When interstitial Pt in amorphous HfO₂ (charge state q = +1, electron chemical potential at midgap, average over the cells' most stable sites) is calculated with r²SCAN+rVV10 on r²SCAN geometries (remark: not checked against measurements; a learned potential made the glass; the glass settled further in some cells), the solution energy (against bulk Pt) is 2.66 eV and the solution energy (against a free Pt atom) is -3.45 eV.
When monolayer TaOF₂ (NbOI₂ type) (with the ferroelectric distortion removed, cell fully relaxed) is calculated with r²SCAN+rVV10 (remark: not checked against measurements; it has no polar well), the energy relative to the polar form is 0.0 meV per 8-atom cell.
When a defect pair of substitutional Si on the La site and substitutional F on the O site in A-La₂O₃ (charge +2, on the O site with 6 La at 2.73 Å, atom: O with 1 Si at 1.65 Å and 3 La at 2.65 to 2.85 Å, 1.7 Å from the defect) is calculated with DFT-r2SCAN, the Bader charge of O (ground state) is -1.56 e and the change in the Bader charge of O (from the perfect crystal) is -0.20 e.
When the band of the C-H stretch of CH bonded to two C and Ru (5 modes per cell) at the reacting site before the step O-Ru(C5H5)* + H2O + H2O → O-Ru(OH)* + CpH + H2O (earlier: RuCp2 binds at O-H and loses Cp as CpH) on α-cristobalite SiO2(101) with 4.9 single silanols per nm² (1.6 nm² cell) is calculated with r²SCAN+rVV10 (remark: such values missed their lab check in r2SCAN+rVV10), the harmonic wavenumber of the band's lowest mode is 3195 cm-1 and the harmonic wavenumber of the band's highest mode is 3223 cm-1.
We ran ωB97M-V/C-PCM//B3LYP-D4 on hydrolytic cleavage of the silicon–nitrogen bond of the SiBN model compound Si(NH₂)₃-NHBH₂ facilitated by aqueous H₃PO₄ (with 3 extra explicit water molecules and 1 M etchant, via an associative route) (remark: this method missed its lab check) and found that its Gibbs energy of the fourth transition state relative to the separated reactants (Si-O forms and H transfer, 25 °C) is 6.0 kJ/mol, its Gibbs energy of the fourth intermediate relative to the separated reactants (adduct, 25 °C) is -76.7 kJ/mol, its Gibbs energy of the fifth transition state relative to the separated reactants (H transfer, 25 °C) is 18.7 kJ/mol, its Gibbs energy of the fifth intermediate relative to the separated reactants (adduct, 25 °C) is 14.8 kJ/mol, its Gibbs energy of the sixth transition state relative to the separated reactants (Si-N breaks, 25 °C) is 26.4 kJ/mol and its Gibbs energy of the product complex relative to the separated reactants (25 °C) is -107.3 kJ/mol.
When an O atom (neighbours Ga at 1.82 Å (which has 4 O), Ga at 1.87 Å (4 O), Ga at 2.19 Å (5 O); 2.62 Å from the defect) at an O vacancy (charge +2; the missing O was bonded to 2 Ga and 1 Zn; nearest metals Ga at 1.6 Å, Ga at 2.4 Å, Zn at 2.7 Å, Ga at 3.0 Å and Ga at 3.5 Å) in amorphous phase of In-Ga-Zn-O with 1:4:1 cation stoichiometry is calculated with LAK ΔSCF on r²SCAN geometries (remark: not checked against measurements; a learned potential made the glass; includes a lasting rearrangement of the glass; without the cell's charged background, about 0.2 eV higher per unit of positive charge), the core-level O 1s binding-energy shift (relative to its element's mean in the defect-free film) is 0.65 eV.
When polar orthorhombic (Pca21) ZrO2 with Ca on 6.25% of the cation sites and Nb on 12.5% of the cation sites (stress-free, one quasi-random Zr26Nb4Ca2O64 cell, single domain, axis 1 the long one and 3 along the polarization as counted from fluorite) is calculated with r²SCAN+rVV10 (remark: not checked against measurements), the elastic constant C11 is 329 GPa, the elastic constant C22 is 368 GPa, the elastic constant C33 is 368 GPa, the elastic constant C23 is 125 GPa, the elastic constant C13 is 105 GPa and the elastic constant C12 is 127 GPa.
When the Sc-terminated ScSi(010) slab with Sb substituted at one Sc site 4.8 Å below the surface (axes c < a < b) is calculated with rev-vdW-DF2 (remark: this method missed its lab check on pure metals), the substitution energy (Sb taken from gaseous SbH3 minus 3/2 H2, Sc returned to solid Sc) is 1.78 eV.